Computed values

According to HSE06, ordered Ba₀.₅Ca₁.₅Pt₃Cu [R3m] has a heat of formation of -0.82 eV per atom. According to PBEsol, Sn₃Cd₄SeTe₆ [C2/m] (lattice fixed to that of Sn₃Ge₄SeTe₆) has a N(E) within ~0.4 eV of E_F of 0.204 states/eV per atom. At the vdW-DF3-opt1 level, Hf₂Ge [I4/mcm] (-3% [110] uniaxial strain) shows a strain energy E_s of 12.47 meV per atom and a σ (uniaxial, tension positive) of -6.896 GPa. According to r2SCAN, ordered Al₀.₅Ga₀.₅ [Cmcm] (remark: doubtful) has a N(E) within ~0.2 eV of E_F of 0.492 states/eV per atom and an average v_F of 11.14 10⁵ m/s.